[r2SCAN+rVV10] a shorted capacitor of polar (Pca21) Hf0.5Zr0.5O2 (001) between Ti-ended TiN(111) electrodes, 8 cation planes thick, ordered alloy, rock-salt TiN strained to fit the film, single domain, polarization counted from cubic fluorite, with Ge in place of all the outermost cations at its top interface, polarized away from the top interface (remark: not checked against measurements; an interface reacted; the film became distorted at an interface): bulk-normalized out-of-plane polarization at the film's midplane = 60 %
[harmonic transition-state theory on optB88-vdW//rev-vdW-DF2] decomposition of surface-bound RhH(CO)4 to surface-bound Rh(CO)4 and H on Rh(111) already carrying 9.9 H adatoms per nm², slab cell with a surface area of 1.01 nm² (remark: the same calculation in rev-vdW-DF2 missed its lab check on clean surfaces' barriers; may be too fast, as any rise to the separated fragments isn't counted): log10 γ (reaction probability per gas-phase collision with the surface, no blocking by the layer, 300 °C) = 0.0